DFT (r2SCAN) predicts that a Zn atom (bonded to 4 O; 3.36 Å from the defect) at interstitial H (charge +1; as a hydroxyl; nearest metals In at 2.6 Å, In at 2.6 Å, Ga at 2.8 Å, Zn at 3.4 Å and In at 3.5 Å) in a-InGaZnO4 (low density, 4.75 g/cc) (remark: not checked against measurements; a learned potential made the glass; without the cell's charged background, about 0.2 eV higher per unit of positive charge; with the core hole its sign may differ) has a Zn 1s binding energy shift in the initial-state approximation, relative to the Zn mean in the pristine film of -0.02 eV and a Zn 1s BE shift (initial state only, same atom, defective minus pristine) of -0.01 eV.